Calculated properties

| compound | space group | method | remark | formation energy [eV/atom] | lab value |
|---|---|---|---|---|---|
| Cd3Zn3C2S2 | Cmm2 | DFT (LDA) | doubtful: it includes the strain energy of another functional's geometry | 0.39 | - |
| CaZn2PSb | P3m1 | DFT-PBE | - | -0.54 | - |
| ZrN (zirconium mononitride) | P-6m2 | DFT-PBEsol | - | -1.57 | ZrN (Fm-3m): formation enthalpy -87 kcal/mol (298 K) |
| HfSiC2 | P3m1 | DFT-PBEsol | - | -0.09 | - |
| Hf4CO3 | Pmmm | DFT (LDA) | doubtful: it includes the strain energy of another functional's geometry | -2.36 | - |
| Zr2As2S | P63/mmc | PET-MAD-S 1.6 (machine-learned potential) | - | -1.08 | - |
| WTeO6 | P4/mmm | WC | doubtful: it includes the strain energy of another functional's geometry | -1.47 | - |
| Au2Br3 | R-3c | PET-OMat-S (machine-learned potential) | - | -0.10 | - |
| SnTiO4 | Pmn21 | DFT-PBE | - | -2.32 | - |
| Li3OCl | Pm-3m | PBE+D3 | - | -1.97 | - |
| TiWRu2 | P4/mmm | DFT-PBEsol | doubtful: it includes the strain energy of another functional's geometry | -0.25 | - |
| Mn2Ni4InGa | R-3m | DFT-r2SCAN | doubtful: it includes the strain energy of another functional's geometry | -0.30 | - |
| Zn4Te2SSe | P1 | DFT-PBEsol | - | -0.53 | - |
| MgGdAl2 | Pnma | PBE+U | - | -0.30 | - |
| PbSnO3 (lead metastannate) | P4mm | DFT-r2SCAN | - | -1.56 | - |
| CdSi4 | Fmmm | r2SCAN+SOC | doubtful: it includes the strain energy of another functional's geometry | 0.39 | - |